With PBE, we obtain for SrYGaO4 (I4mm) (at 8 GPa) a relative volume change of -4.997 %.
With revPBE+D3(BJ), we obtain for GeN2Zn (P3m1, #156) (in the ZnSiN2 lattice) a lowest ω_opt(Γ) (< 0 if imaginary) of 101.2 cm^-1.
Calculations on LaO (Fm-3m) with MACE-MPA-0 (machine-learned potential) yield an incompressibility of 163 GPa.
With WC, we obtain for zinc-blende Si0.5Ge0.5 a theoretical smallest direct gap of 1.649 eV.
With vdW-DF-cx, we obtain for CuF4Ga (R-3m, #166) (remark: doubtful) a density of states within about 0.2 eV of the Fermi energy of 0.316 states/eV per atom.
Calculations on AsGa3Sb2 (I-4m2, #119) with PET-MAD-S 1.6 (machine-learned potential) yield a ΔH_f of -0.28 eV/atom.
Calculations on Ti3SiO8 (P2/m) (-2.4% biaxial strain in the (001) plane) with PET-OMat-S (machine-learned potential) yield a volume per atom of 9.8 Å³ per atom.
With WC, we obtain for NiCu2Al (F-43m) (at 3 GPa) (remark: without LO-TO splitting) a highest Γ-point phonon frequency of 335 cm^-1.